Crystal & Symmetry & Case & Method & Remark & Result \\
\hline
reaction Si(OH)$_{3}$-OH + H2O (Si–O cleavage, aq) & - & 2 further explicit waters, in pure water, associative path & ωB97M-V/SMD//B3LYP-D4 & this method missed its lab check & ΔE$_{elec}$ of the reactant complex vs. separated reactants -44.0 kJ/mol; electronic energy of the first transition state (Si–O bond formation with 2 hydrogen transfers) with respect to the isolated reactants 34.7 kJ/mol; E$_{el}$(adduct intermediate) − E$_{el}$(separated reactants) 33.0 kJ/mol; TS2 electronic energy referenced to the free reactants (Si-O bond-breaking step involving 2 H transfers) 35.3 kJ/mol; ΔE$_{elec}$ of the product complex vs. separated reactants -44.2 kJ/mol \\
Ga-substituted Si$_{3}$Ge (P-4m2, 1.56% of Ge atoms replaced, dopant density 1.9×10²⁰ cm⁻³) & - & ordered alloy, periodic array of neutral dopants, at the undoped r2SCAN lattice, no spin-orbit coupling & TASK on r2SCAN geometries & the same calculation in HSE06 missed its lab check & optical effective mass m*$_{opt}$ (undoped host, rigid bands, same hole concentration) 0.286 m0; unscreened plasma energy E$_{p}$ for an equal density of holes in the frozen band structure of the undoped crystal 0.952 eV \\
orthorhombic Hf0.5Zr0.5O2 between TiN(111) electrodes & - & N atom (bonded to 2 Ti at 2.10 to 2.16 Å and 3 Zr at 2.16 to 2.26 Å; 2.4 Å from the defect's centre; 1.3 Å outside the electrode's outer plane that the polarization points towards) at a Ti vacancy (in the electrode's outer plane that the polarization points towards) in a stack & LAK ΔSCF on r2SCAN geometries & atoms' shifts narrowly missed their lab check; one small model of the interface; atoms move off their sites; the stack's own moments are left out & N 1s core-electron binding energy (CEBE) from the Fermi level, with one-line calibration to experiment 396.84 eV; shift in the nitrogen 1s binding energy from its average in the interior of the electrode in the structure without the defect -0.15 eV \\
non-crystalline In-Ga oxide of metal composition In:Ga = 1:2 & - & O atom (of a hydroxyl; neighbours Ga at 1.86 Å (which has 5 O), In at 2.28 Å (5 O); H at 0.973 Å; 0.97 Å from the defect) at interstitial H (charge +1; as a hydroxyl; nearest metals Ga at 2.5 Å, In at 2.9 Å, In at 2.9 Å, Ga at 3.0 Å and Ga at 3.2 Å) & LAK on r2SCAN geometries & such values missed their lab check; a learned potential made the glass; the structure isn't a minimum in HSE06 & electric quadrupole coupling constant C_Q of the O-17 nucleus 7.33 MHz; electric-field-gradient (EFG) asymmetry η 0.84 \\
gaseous Rh(NH2)3 & - & name: triamidorhodium & G0W0@ωB97X-D3(BJ)//ωB97X-D3(BJ) & not checked against measurements & binding energy of occupied level 1 counted down from the HOMO, degenerate levels counted once 7.7 eV; binding energy of occupied level 2 counted down from the HOMO, degenerate levels counted once 8.7 eV; binding energy of occupied level 3 counted down from the HOMO, degenerate levels counted once 8.8 eV; binding energy of occupied level 4 counted down from the HOMO, degenerate levels counted once 10.2 eV; binding energy of occupied level 5 counted down from the HOMO, degenerate levels counted once 14.1 eV; binding energy of occupied level 6 counted down from the HOMO, degenerate levels counted once 14.1 eV \\
an N vacancy near the interface of Si3N4 on the polar faces of Al0.25Ga0.75N & - & 5.3 Å into the amorphous Si3N4 from interface 2, the N face, (000-1), of Al0.25Ga0.75N against Si3N4, total charge +2, reaction: H in the N vacancy → the vacancy + H on a nearby anion & r2SCAN + transition-state theory with a kT/h prefactor & one path at one site in one model; a route with other bond changes is lower; not checked against measurements & log10(k$_{f}$/s⁻¹) with zero-point energy correction at 125 °C -9.3; log10(k$_{f}$/s⁻¹) with zero-point energy correction at 400 °C 0.0 \\
second transition state in the aqueous cleavage of the Si-O bond of Si(OH)2-O in the ring Si(OH)2O(SiH2O)4 (a cluster model of SiO2) by HO2⁻ (keeping its O-O bond) & - & 3 further explicit waters, etchant at 1 mol/L, associative path; at this point: Si-O breaks & ωB97M-V/SMD//B3LYP-D4 & - & Si-O Wiberg bond order (bond to the leaving group) 0.20; q$_{IAO}$(central Si) 1.88 e; net atomic charge of the leaving O from IAO population analysis -1.02 e \\
clean β-Ga$_{2}$O$_{3}$(010) surface & - & N atom (in C6H18HfN3; bonded to 2 C and Hf, and to Ga of the surface; one of 2 alike) of the adsorbed product of the step Hf(NMe2)4 → Hf(NMe2)3* + NMe2*, coverage 0.73 per nm² & HSE06 ΔSCF on r2SCAN+rVV10 geometries & not checked against measurements; the surface is metastable, as it has a lower form; the product may have lower forms & core-level shift (CLS) of N 1s referenced to the N atom with 2 C and one Hf as nearest neighbors in an isolated Hf(NMe2)4 molecule 1.76 eV \\
tetragonal barium titanate & P4mm & Ag$_\text{Ti}$ & r2SCAN with HSE06 band edges & the perfect host is probably unstable at 0 K; less sure for a partly filled d or f shell; the host's gap is unsure & (-/2-) CTL above the VBM 1.32 eV; (-/2-) CTL below the CBM 1.99 eV; (2-/3-) CTL above the VBM 1.97 eV; (2-/3-) CTL below the CBM 1.33 eV \\
Ru(cyclo[CCHCHCHCH]) adsorbed on Ru/Si-terminated CsCl-type RuSi(110) precovered with 14.4 Si per nm² & - & 0.97 nm² cell & rev-vdW-DF2 & this method missed its lab check on clean surfaces; the surface itself rearranges; the layer rearranges into a higher form than its reference, and a lower one may exist; an adsorbed state may be short-lived & formation energy relative to Ru(s), CH$_{4}$(g) and H$_{2}$(g) 5.27 eV; coverage-induced change in adsorption energy from the clean surface (positive if weaker) -0.98 eV \\
non-crystalline Ga-Zn oxide of metal composition Ga:Zn = 1:1 & - & Zn atom (bonded to 4 O; 3.89 Å from the defect) at an O vacancy with one H 2.2 Å away (charge -1; as H on metal; the missing O was bonded to 2 Ga and 2 Zn; the metals nearest to the vacant site are Ga at 1.4 Å, Ga at 1.6 Å, Zn at 2.1 Å, Zn at 2.6 Å and Zn at 2.7 Å) & r2SCAN & such values missed their lab check; a learned potential made the glass; metals trap two of the electrons & C_Q(⁶⁷Zn) 34.7 MHz; electric-field-gradient (EFG) asymmetry η 0.59 \\
clean Ru(0001) surface & - & band of the antisymmetric deformation of CH3 bonded to N (the lower in wavenumber of 2 such; 2 modes per cell) at the reacting site before the step NMe2* → NMe* + CH3* (earlier: NMe2 is adsorbed alone), 1.0 nm² cell & rev-vdW-DF2 & not checked against measurements & out-of-plane IR intensity per cell 0.0 km/mol \\
H interstitial near the HfSiO$_{4}$–Si(001) interface & - & 0.1 Å into the Si from interface 1, the upper (001) face of Si against HfSiO4, bonded to 1 O at charge +1, bonded to 1 Si at charge -1, Fermi level at the VBM of Si, against H2 molecules & HISS & one site in one model; includes a wider rearrangement of the stack; not converged with the cell's size; not checked against measurements & formation energy of the defect with charge q = +1 -0.86 eV \\
gas-phase dissociative electron attachment e⁻ + S(NHMe)(NEtMe) → S(NEtMe)⁻ + NHMe & - & - & PBE0-D3(BJ)//ωB97X-D3(BJ) & not checked against measurements & 0 K thermochemical threshold energy 1.08 eV \\
a-InGaZnO (In:Ga:Zn = 10:1:1) & - & O atom (bonded to 3 In; 3.52 Å from the defect) at an O vacancy (charge 0; the missing O was bonded to 3 In and 1 Ga; nearest metals Ga at 1.7 Å, In at 1.9 Å, In at 2.4 Å, In at 2.9 Å and In at 3.5 Å) & HSE06 on r2SCAN geometries & such values missed their lab check; a learned potential made the glass & electric quadrupole coupling constant C_Q of the O-17 nucleus 5.52 MHz \\
V_O–2H complex near the o-Hf$_{0.5}$Zr$_{0.5}$O$_{2}$(100)/a-SiO$_{2}$ interface & - & 5.9 Å into the orthorhombic Hf0.5Zr0.5O2 from interface 1 & HISS & one site in one model; a broken-symmetry spin state; the same calculation in HSE06 missed its lab check & (-1/-2) charge transition level above the VBM of orthorhombic Hf$_{0.5}$Zr$_{0.5}$O$_{2}$ 6.10 eV; (-2/-3) charge transition level above the VBM of orthorhombic Hf$_{0.5}$Zr$_{0.5}$O$_{2}$ 6.15 eV \\
bare rutile TiO2(110) & - & ordered monolayer of the phosphonic acid C12H24F3O3P (R-PO(OH)2 → RPO3H* + H*, R = 12,12,12-trifluorododecyl, H* on a surface anion), 2.61 molecules per nm², 1 per cell & BEEF-vdW on rev-vdW-DF2 geometries & this kind of calculation missed its lab check; sensitive to the slab's thickness; such changes were mostly too negative & coating-induced vacuum level shift without band bending -0.82 eV \\
decomposition of surface-bound Si$_{3}$H$_{8}$ to surface-bound SiH$_{3}$SiHSiH$_{3}$ and H on Si-terminated MnP-type RhSi(011) (b < a < c) bearing a Cl precoverage of 8.8 per nm² & - & 1.58 nm² cell & optB88-vdW//rev-vdW-DF2 & the same calculation in rev-vdW-DF2 missed its lab check on clean surfaces' barriers; the barrier may be far too high, as the path may not begin at the reactant's lowest pose; the layer rearranges into a higher form than its reference, and a lower one may exist; the barrier may be too low, as DFT didn't follow the whole path & E$_{TS}$ − E$_{IS}$, with the adsorbed reactant as initial state 0.58 eV; transition-state energy referenced to the vapor-phase reactant 0.02 eV \\
a single Ru adatom at a close-packed step of V(110) & - & - & PBEsol & the same calculation in r2SCAN+rVV10 missed its lab check on barriers & hop barrier on the terrace at the top of the step 0.327 eV; energy barrier for hops parallel to the step, at its lower edge 0.349 eV; step-down diffusion barrier via the hopping mechanism, relative to the upper-edge site 1.548 eV; Ehrlich-Schwoebel (ES) barrier, hopping mechanism, as descent saddle minus terrace saddle 1.310 eV; step-down diffusion barrier via atomic exchange, relative to the upper-edge site 0.288 eV; Schwoebel barrier for exchange at the step edge (descent saddle less terrace saddle) 0.050 eV \\
a-InGaZnO (In:Ga:Zn = 2:1:3) & - & O atom (neighbours Zn at 1.88 Å (which has 4 O), Zn at 1.90 Å (4 O), In at 2.15 Å (5 O); 3.49 Å from the defect) at an O vacancy holding one H (charge -1; as H on metal; the missing O was bonded to 3 In and 1 Zn; nearest metals In at 2.0 Å, Zn at 2.4 Å, In at 2.4 Å, In at 2.5 Å and Zn at 2.9 Å) & r2SCAN & such values missed their lab check; a learned potential made the glass; metals trap two of the electrons, and in HSE06 such forms are almost never as stable as charge +1; includes a lasting rearrangement of the glass & electric quadrupole coupling constant C_Q of the O-17 nucleus 4.14 MHz; electric-field-gradient (EFG) asymmetry η 0.63 \\
non-polar Pbcn phase of HfO$_{2}$ with 6.25% of the cations replaced by Y and 1.56% of the O sites vacant for charge compensation & - & clamped to the polar phase's (001) plane at -3% biaxial strain, in its own lowest orientation, one quasi-random Hf30Y2O63 cell & r2SCAN+rVV10 & not checked against measurements & shortest cell edge in the pseudocubic setting 4.883 Å; middle pseudocubic lattice parameter 5.087 Å; length of the longest pseudocubic cell edge 5.757 Å \\
C & Fd-3m & Li on C's site, charge -2, spin 1/2, about C3v symmetry, nucleus: Li with 7 C at 1.70 to 2.40 Å, part of the defect, 1.86 Å from the atom with the most spin & HSE06 & - & isotropic hyperfine constant a(⁷Li) 11.9 MHz; lithium-7 axial hyperfine parameter (A∥ − a$_{iso}$)/2 6.26 MHz; e²qQ/h for ⁷Li -0.63 MHz; EFG asymmetry (V$_{xx}$ − V$_{yy}$)/V$_{zz}$ 0.00; atomic spin population (Voronoi partitioning) 0.083 electrons; local s-channel spin population (PAW-sphere projection) 0.002 electrons \\
V_S–Ta_Hf defect complex in free-standing 1L 1T-HfS$_{2}$ & - & - & rev-vdW-DF2 & such values missed their lab check & (2+/+) CTL above the VBM 0.57 eV; (2+/+) CTL below the CBM 0.65 eV; absolute (+2/+1) transition level (vacuum level = 0) -5.95 eV \\
S-doped BP (F-43m, 6.25% of P sites substituted, 2.7×10²¹ cm⁻³) & - & periodic array of neutral dopants, at the undoped r2SCAN lattice, no spin-orbit coupling & LAK on r2SCAN geometries & not checked against measurements & band velocity at the Fermi surface normalized to the undoped band's (corrected for the dopant array's band folding) 0.97; unfolded spectral weight at the Fermi level 92 %; contribution of sulfur orbitals to the band on the Fermi surface (FS) 7.5 %; contribution of the replaced host atom to the band at the Fermi surface before doping 4.0 % \\